1. amorphous gallium-zinc oxide (5:1 Ga:Zn), Ga atom (bonded to 4 O; to 5 O without the defect; 2.28 Å from the defect) at an O vacancy holding one H (charge +1; as H on metal; the missing O was bonded to 3 Ga; nearest metals Ga at 1.7 Å, Ga at 2.3 Å, Ga at 2.5 Å, Ga at 2.9 Å and Ga at 3.3 Å): DFT (r2SCAN) (remark: such values missed their lab check; a learned potential made the glass) nuclear quadrupole coupling constant C_Q of ⁷¹Ga 25.4 MHz, η<sub>Q</sub> 0.80
2. amorphous In-Ga oxide (In:Ga = 1:2), Ga atom (bonded to 4 O; 3.36 Å from the defect) at an O vacancy (charge 0; the missing O was bonded to 1 In and 2 Ga; nearest metals Ga at 1.7 Å, In at 1.8 Å, Ga at 2.4 Å, Ga at 3.4 Å and Ga at 3.4 Å): HSE06 on r2SCAN geometries (remark: such values missed their lab check; a learned potential made the glass; it may ionize in a larger cell) nuclear quadrupole coupling constant C_Q of ⁷¹Ga 33.3 MHz
3. amorphous indium-gallium oxide (1:5 In:Ga), Ga atom (bonded to 5 O; 3.44 Å from the defect) at interstitial H (charge -1; as H on metal; nearest metals Ga at 1.6 Å, In at 2.0 Å, In at 3.3 Å, Ga at 3.4 Å and Ga at 3.5 Å): LAK on r2SCAN geometries (remark: such values missed their lab check; a learned potential made the glass; usually not the lowest form at this charge) nuclear quadrupole coupling constant C_Q of ⁷¹Ga 14.6 MHz
4. amorphous gallium-zinc oxide (2:1 Ga:Zn), Ga atom (bonded to 4 O; 3.48 Å from the defect) at interstitial H (charge -1; as a hydroxyl; nearest metals Ga at 2.4 Å, Ga at 2.4 Å, Ga at 2.7 Å, Zn at 2.8 Å and Ga at 3.1 Å): HSE06 on r2SCAN geometries (remark: such values missed their lab check; a learned potential made the glass; metals trap two of the electrons; includes a lasting rearrangement of the glass) nuclear quadrupole coupling constant C_Q of ⁷¹Ga 12.4 MHz
5. a-In–Ga–Zn–O with cation ratio In:Ga:Zn = 3:1:1, Ga atom (bonded to 4 O; 3.40 Å from the defect) at an O vacancy holding two H (charge 0; as two H on metals; the missing O was bonded to 2 In and 1 Ga; nearest metals In at 1.8 Å, Ga at 2.0 Å, In at 2.9 Å, Zn at 3.1 Å and In at 3.3 Å): HSE06 on r2SCAN geometries (remark: such values missed their lab check; a learned potential made the glass; includes a lasting rearrangement of the glass) nuclear quadrupole coupling constant C_Q of ⁷¹Ga -17.5 MHz
6. a-In–Ga–Zn–O with cation ratio In:Ga:Zn = 1:4:1, Ga atom (neighbours O at 1.84, 1.87 and 1.93 Å; H at 1.58 Å; nearest metal In at 3.05 Å; 1.58 Å from the defect) at an O vacancy holding one H (charge +1; as H on metal; the missing O was bonded to 1 In, 2 Ga and 1 Zn; nearest metals Ga at 1.8 Å, In at 2.3 Å, Ga at 2.8 Å, Zn at 2.9 Å and Zn at 3.2 Å): LAK on r2SCAN geometries (remark: such values missed their lab check; a learned potential made the glass) nuclear quadrupole coupling constant C_Q of ⁷¹Ga -17.4 MHz, η<sub>Q</sub> 0.87
7. a-In–Ga–Zn–O with cation ratio In:Ga:Zn = 1:2:1, Ga atom (bonded to 4 O; 3.53 Å from the defect) at interstitial H (charge +1; as a hydroxyl; nearest metals Ga at 2.5 Å, In at 2.7 Å, In at 3.0 Å, Zn at 3.0 Å and Ga at 3.1 Å): DFT (r2SCAN) (remark: such values missed their lab check; a learned potential made the glass) nuclear quadrupole coupling constant C_Q of ⁷¹Ga 8.5 MHz, η<sub>Q</sub> 0.32
8. a-In–Ga–Zn–O with cation ratio In:Ga:Zn = 2:1:2, Ga atom (bonded to 4 O; to 5 O without the defect; 1.99 Å from the defect) at an O vacancy (charge +2; the missing O was bonded to 2 In and 1 Ga; nearest metals Ga at 2.0 Å, In at 2.4 Å, In at 2.4 Å, Zn at 3.1 Å and Ga at 3.3 Å): DFT (r2SCAN) (remark: such values missed their lab check; a learned potential made the glass) nuclear quadrupole coupling constant C_Q of ⁷¹Ga 6.6 MHz, η<sub>Q</sub> 0.78
9. amorphous gallium-zinc oxide (1:2 Ga:Zn), Ga atom (bonded to 5 O at 1.83 to 2.28 Å), defect-free, quenched sample 6: DFT (r2SCAN) (remark: such values missed their lab check; a learned potential made the glass; the sign means little, as η is near 1) nuclear quadrupole coupling constant C_Q of ⁷¹Ga 28.4 MHz, η<sub>Q</sub> 0.90
10. amorphous InGaZnO<sub>4</sub> with a low mass density of 5.53 g cm⁻³, Ga atom (bonded to 4 O; 3.51 Å from the defect) at an O vacancy with one H 2.5 Å away (charge -1; as H on metal; the missing O was bonded to 4 In; the metals nearest to the vacant site are In at 1.9 Å, In at 2.0 Å, In at 2.5 Å, In at 2.7 Å and Ga at 3.6 Å): HSE06 on r2SCAN geometries (remark: such values missed their lab check; a learned potential made the glass; metals trap two of the electrons, and in HSE06 such forms are almost never as stable as charge +1; includes a lasting rearrangement of the glass) nuclear quadrupole coupling constant C_Q of ⁷¹Ga -12.4 MHz
11. amorphous indium-gallium oxide (1:1 In:Ga), Ga atom (bonded to 5 O at 1.90 to 2.04 Å), defect-free, quenched sample 5: DFT (r2SCAN) (remark: such values missed their lab check; a learned potential made the glass) nuclear quadrupole coupling constant C_Q of ⁷¹Ga 14.3 MHz, η<sub>Q</sub> 0.18
12. a-In–Ga–Zn–O with cation ratio In:Ga:Zn = 2:3:1, Ga atom (bonded to 4 O; 3.35 Å from the defect) at interstitial H (charge -1; as H on metal; nearest metals Ga at 1.6 Å, In at 1.9 Å, Ga at 2.9 Å, In at 3.3 Å and Ga at 3.4 Å): LAK on r2SCAN geometries (remark: such values missed their lab check; a learned potential made the glass; usually not the lowest form at this charge; includes a lasting rearrangement of the glass) nuclear quadrupole coupling constant C_Q of ⁷¹Ga 30.4 MHz